DFT results

At the LAK on r²SCAN geometries level, an O atom (bonded to 2 In and 1 Ga; 3.94 Å from the defect) at interstitial H (charge -1; as H on metal; nearest metals Zn at 1.8 Å, Zn at 2.0 Å, Ga at 2.0 Å, Ga at 2.8 Å and Zn at 3.1 Å) in amorphous InGaZnO4 (cooled at 3 K/ps) (remark: such values missed their lab check; a learned potential made the glass; usually not the lowest form at this charge) shows a C_Q(¹⁷O) of 4.56 MHz.
At the r²SCAN level, an O atom (bonded to 2 In and 2 Zn; 3.05 Å from the defect) at interstitial H (charge -1; as a hydroxyl; nearest metals Ga at 2.5 Å, In at 2.8 Å, Zn at 2.8 Å, Zn at 3.2 Å and Ga at 3.3 Å) in amorphous In-Ga-Zn oxide (In:Ga:Zn = 3:1:2) (remark: such values missed their lab check; a learned potential made the glass; it may ionize in a larger cell; metals trap two of the electrons, and in HSE06 such forms are almost never as stable as charge +1) shows a C_Q(¹⁷O) of -2.16 MHz and an asymmetry parameter η of the electric field gradient tensor of 0.22.
At the r²SCAN with semicore states level, an O atom (bonded to 4 In at 2.15 to 2.35 Å) (the lower in coupling of 2 such) in amorphous form of In2O3 (sample 1, generated by quenching, no defect introduced) (remark: such values missed their lab check; a learned potential made the glass) shows a C_Q(¹⁷O) of 2.10 MHz.
According to r²SCAN, an O atom (bonded to 2 In and 3 Zn; 3.35 Å from the defect) at an O vacancy (charge +2; the missing O was bonded to 3 In and 2 Zn; nearest metals Zn at 2.2 Å, In at 2.4 Å, In at 2.4 Å, Zn at 2.4 Å and In at 2.6 Å) in a-InZnO (In:Zn = 1:2) (remark: such values missed their lab check; a learned potential made the glass) has a C_Q(¹⁷O) of 2.10 MHz and an asymmetry parameter η of the electric field gradient tensor of 0.60.
At the HSE06 on r²SCAN geometries level, an O atom (bonded to 3 Ga; 3.80 Å from the defect) at an O vacancy holding one H (charge -1; as H on metal; the missing O was bonded to 2 Ga and 2 Zn; nearest metals Ga at 1.4 Å, Ga at 1.7 Å, Ga at 2.1 Å, Ga at 3.0 Å and Ga at 3.6 Å) in a-GaZnO (Ga:Zn = 5:1) (remark: such values missed their lab check; a learned potential made the glass; metals trap two of the electrons, and in HSE06 such forms are almost never as stable as charge +1) shows a C_Q(¹⁷O) of 6.07 MHz.
At the r²SCAN level, an O atom (bonded to 2 In and 2 Zn; 2.72 Å from the defect) at an O vacancy (charge 0; the missing O was bonded to 2 In, 1 Ga and 1 Zn; nearest metals Ga at 1.7 Å, In at 2.0 Å, In at 2.2 Å, Zn at 2.2 Å and Zn at 3.1 Å) in amorphous In-Ga-Zn oxide (In:Ga:Zn = 2:1:1) (remark: such values missed their lab check; a learned potential made the glass; it may ionize in a larger cell) shows a C_Q(¹⁷O) of -1.70 MHz and an asymmetry parameter η of the electric field gradient tensor of 0.56.
According to r²SCAN, an O atom (bonded to 2 In and 1 Ga; 2.71 Å from the defect) at an O vacancy holding one H (charge -1; as H on metal; the missing O was bonded to 1 In, 1 Ga and 1 Zn; nearest metals In at 2.0 Å, Zn at 2.1 Å, Ga at 2.6 Å, Ga at 3.2 Å and Zn at 3.5 Å) in amorphous multicomponent oxide with In, Ga and Zn cations in a mole ratio of 1:2:1 (remark: such values missed their lab check; a learned potential made the glass; metals trap two of the electrons, and in HSE06 such forms are almost never as stable as charge +1; includes a lasting rearrangement of the glass) has a C_Q(¹⁷O) of 5.05 MHz and an asymmetry parameter η of the electric field gradient tensor of 0.08.
At the HSE06 on r²SCAN geometries level, an O atom (bonded to 3 In and 1 Ga; 2.91 Å from the defect) at an O vacancy holding two H (charge +2; as one H on metal and a hydroxyl; the missing O was bonded to 3 In; nearest metals In at 1.8 Å, In at 2.2 Å, In at 2.3 Å, In at 3.7 Å and In at 3.7 Å) in a-InGaO (In:Ga = 3:1) (remark: such values missed their lab check; a learned potential made the glass) shows a C_Q(¹⁷O) of 3.36 MHz.
At the r²SCAN level, an O atom (bonded to 3 Ga; to 1 In and 3 Ga without the defect; 3.28 Å from the defect) at an O vacancy (charge +2; the missing O was bonded to 1 In and 2 Ga; nearest metals Ga at 2.4 Å, In at 2.5 Å, Ga at 2.9 Å, Ga at 2.9 Å and Ga at 3.3 Å) in amorphous multicomponent oxide with In, Ga and Zn cations in a mole ratio of 1:4:1 (remark: such values missed their lab check; a learned potential made the glass) shows a C_Q(¹⁷O) of -3.22 MHz and an asymmetry parameter η of the electric field gradient tensor of 0.72.
At the LAK on r²SCAN geometries level, an O atom (bonded to 3 In and 1 Zn; 2.85 Å from the defect) at interstitial H (charge -1; as H on metal; nearest metals In at 1.7 Å, In at 1.9 Å, In at 2.7 Å, In at 2.8 Å and In at 3.4 Å) in a-InZnO (In:Zn = 1:1) (remark: such values missed their lab check; a learned potential made the glass; usually not the lowest form at this charge; the sign means little, as η is near 1) shows a C_Q(¹⁷O) of -2.37 MHz.
At the HSE06 on r²SCAN geometries level, an O atom (bonded to 2 In, 1 Ga and 1 Zn; 3.67 Å from the defect) at interstitial H (charge +1; as a hydroxyl; nearest metals Ga at 2.4 Å, Ga at 2.6 Å, In at 2.8 Å, Zn at 3.1 Å and In at 3.3 Å) in amorphous multicomponent oxide with In, Ga and Zn cations in a mole ratio of 1:1:2 (remark: such values missed their lab check; a learned potential made the glass) shows a C_Q(¹⁷O) of -2.17 MHz.
According to LAK on r²SCAN geometries, an O atom (bonded to 2 In and 1 Zn; 3.22 Å from the defect) at an O vacancy holding one H (charge +1; as H on metal; the missing O was bonded to 1 In, 1 Ga and 1 Zn; nearest metals Ga at 1.8 Å, In at 2.1 Å, Zn at 2.4 Å, In at 3.2 Å and Zn at 3.3 Å) in amorphous multicomponent oxide with In, Ga and Zn cations in a mole ratio of 4:2:3 (remark: such values missed their lab check; a learned potential made the glass) has a C_Q(¹⁷O) of 4.61 MHz.
According to LAK on r²SCAN geometries, an O atom (bonded to 3 In and 1 Ga; 3.95 Å from the defect) at an O vacancy (charge +2; the missing O was bonded to 2 In and 2 Ga; nearest metals Ga at 2.2 Å, In at 2.6 Å, In at 2.7 Å, Ga at 2.7 Å and Ga at 3.4 Å) in a-InGaO (In:Ga = 2:1) (remark: such values missed their lab check; a learned potential made the glass) has a C_Q(¹⁷O) of -2.55 MHz.
According to LAK on r²SCAN geometries, an O atom (bonded to 1 In and 2 Ga at 1.85 to 2.12 Å) in a-InGaO (In:Ga = 1:2) (sample 1, generated by quenching, no defect introduced) (remark: such values missed their lab check; a learned potential made the glass) has a C_Q(¹⁷O) of 4.19 MHz.
According to r²SCAN, an O atom (neighbours Zn at 1.85 Å (which has 3 O), Zn at 1.99 Å (4 O), In at 2.25 Å (6 O); 3.67 Å from the defect) at interstitial H (charge -1; as H on metal; nearest metals In at 1.8 Å, In at 2.5 Å, In at 2.9 Å, In at 3.2 Å and Zn at 3.3 Å) in amorphous multicomponent oxide with In, Ga and Zn cations in a mole ratio of 2:1:3 (remark: such values missed their lab check; a learned potential made the glass; usually not the lowest form at this charge) has a C_Q(¹⁷O) of 5.33 MHz and an asymmetry parameter η of the electric field gradient tensor of 0.27.
At the HSE06 on r²SCAN geometries level, an O atom (bonded to 2 Ga and 1 Zn at 1.86 to 2.02 Å) in amorphous In-Ga-Zn oxide (In:Ga:Zn = 2:2:1) (defect-free, quenched sample 5) (remark: such values missed their lab check; a learned potential made the glass) shows a C_Q(¹⁷O) of 3.68 MHz.